Calculated properties

According to r2SCAN, orthorhombic TiMoB2 (Amm2, No. 38) has an average volume per atom of 10 Å³ per atom.